[HSE] TaP (space group I4_1md), Te_P defect, substitution level 1/18: calculated highest occupied to lowest unoccupied eigenvalue gap = 0.000 eV
[GGA-PBEsol] Ba2CuZnO4 (space group P4/mmm), Ga substituting for Zn, 1 in 4: unit cell dimension a = 3.830 angstrom, lattice parameter c = 9.141 angstrom, mean dopant–neighbour distance over the 2 closest atoms = 1.809 angstrom, ΔV_atom/V_atom = -1.572 %
[SevenNet-0 (machine-learned potential)] In5GaP2Sb4 (space group Pmm2), neutral Ga-on-P antisite (next to 2 Ga and 2 In), 24-atom cell, from the pure elements: defect formation enthalpy ΔH_f = 0.7 eV
[GGA-PBEsol] In3Ga3N5As (space group Cm): atomic volume = 15 Å^3/atom
[LDA] Ti5NiGa4 (space group P4/mmm), (110) surface, 7.8 Å film (remark: doubtful): D(E) averaged from about 0.2 eV below to about 0.2 eV above E_F = 1.101 states/eV per atom
[r²SCAN] Ti4Mo4C3N5 (space group P3m1): D(E) averaged from about 0.4 eV below to about 0.4 eV above E_F = 0.490 states/eV per atom
[r²SCAN] HfZrMoIr (space group F-43m), (110) surface, film thickness 4.6 Å: average distance from each atom to its closest neighbor = 2.682 angstrom, z_max − z_min of the slab's atomic positions = 2.340 angstrom, shortest interatomic distance = 2.651 angstrom
[mBEEF] CsRbBi2S4 (space group C2) (remark: doubtful): hole effective mass (harmonic mean over directions) = 4.764 mₑ
[r²SCAN] Y4CNS2 (space group P2/m): unit cell dimension a = 6.349 angstrom, lattice parameter b = 3.672 angstrom, lattice parameter c = 6.635 angstrom, crystal density = 5.050 g/cm3, average distance from each atom to its closest neighbor = 2.568 angstrom, average distance from Y to its 6 nearest neighbors = 2.645 angstrom
[HSE06+D3(BJ)] Pt4S3Se3Te2 (space group P1), V substituting for Pt (next to 5 S and 1 Se), 1 in 8: D(E) averaged from about 0.4 eV below to about 0.4 eV above E_F = 0.166 states/eV per atom, spin polarization P close to the Fermi level = 0.79 %, M_tot per cell = 1.995 μ_B, largest on-site spin moment = 1.899 μ_B
[HSE] TiNbAlN (space group P-6m2), (11-20) surface, 7.5 Å film: calculated VBM–CBM gap = 0.0 eV
[LDA] BiAt (space group C2/m), Te_Bi defect (5-fold site), substitution level 1/12 (remark: doubtful: the moment doesn't fit the electron count, so bands are partly filled on this k-mesh): M_tot per cell = 0.736 μ_B, largest on-site spin moment = 0.378 μ_B
[r²SCAN+D3(BJ)] TaPt2S2Se4 (space group Cm), atomically thin sheet, 2 ML: D(E) averaged from about 0.2 eV below to about 0.2 eV above E_F = 0.429 states/eV per atom
[r²SCAN] Zr2SiGeO8 (space group I-4m2): formation energy from the elements = -3.1 eV atom⁻¹
[PBEsol+DMFT] BaVS3, slab cut parallel to the (110) plane, approximately 11 Å thick: calculated VBM–CBM gap = 0.0 eV
[LDA] Ir3Se2Te4 (space group C2/m), (110) surface, 3.9 Å film: work function = 4.8 eV
[HSE] VMo3Ru12 (space group Imm2): calculated VBM–CBM gap = 0.0 eV
[r²SCAN] Zr5InPb3 (space group P6_3/mcm), Sn_In defect, substitution level 1/4: unit cell dimension a = 8.917 angstrom, lattice parameter c = 6.004 angstrom, mean dopant–neighbour distance over the 8 closest atoms = 2.926 angstrom, ΔV_atom/V_atom = 0.104 %
[r²SCAN] MgPbSe2 (space group C2/m), (100) surface, film thickness 10.1 Å: E_vac − E_CBM = 3.6 eV
[r²SCAN+rVV10] MgSc2Fe (space group P4/mmm) (remark: doubtful): mean magnitude of the group velocity on the Fermi surface = 3.481 10⁵ m/s
[r²SCAN+D3(BJ)] Sr2ZnO2I2 (space group I4/mmm), atomically thin sheet, 3 ML: electron effective mass = 0.37 mₑ
[GGA-PBEsol] Ruddlesden-Popper Sr2TiO4 (space group I4/mmm), Ru_Ti defect, substitution level 1/5: substitutional energy = 6.6 eV
[HSE] Pt3Ge2 (space group Cmcm), Ta_Ge defect (7-fold site), substitution level 1/12: substitutional energy = 0.6 eV
[SevenNet-l3i5 (machine-learned potential)] LaSc2NO2 (space group P-3m1): Voigt–Reuss–Hill shear modulus = 72.68 GPa, polycrystalline Young's modulus (Hill) = 187.2 GPa, stiffness matrix element C11 = 263.7 GPa, stiffness matrix element C12 = 105.4 GPa, stiffness matrix element C13 = 102.6 GPa, stiffness matrix element C33 = 192.0 GPa